crystal	space group	functional	magnetic moment per atom [μ_B/atom]
rhombohedral FeSiP3O11	R-3c	r²SCAN+U	0.00
tetragonal Mn2TaAl	P4/mmm	r2SCAN	1.18
tetragonal CrPd5P	P4/mmm	r2SCAN	0.00
orthorhombic Ce3Rh2Si2	Pbcm	r2SCAN	0.00
Cu3(PF6)F6	Im-3m	r2SCAN	0.00
tetragonal TaVPd6	P4/mmm	r2SCAN	0.00
Eu2NbVO6	P21/c	r²SCAN+U	0.00
tetragonal Ag5PdF8	I-4	r2SCAN	0.07
trigonal SrEuAu2Sb2	P-3m1	r²SCAN+rVV10	1.17
monoclinic Cs2Ni2PaS4	C2/m	r2SCAN	0.00
ZrCo3B	Pm-3m	r2SCAN	0.00
tetragonal Mg14MnVO16	P4/mmm	r²SCAN+U	0.00
orthorhombic TiNbPd2	Pmmm	r2SCAN	0.00
monoclinic K3Cd2OsO6	C2/m	r2SCAN	0.00
triclinic NiV2O4(SeO3)2	P-1	r²SCAN+U	0.00
tetragonal Ni4Au	I4/m	r2SCAN	0.58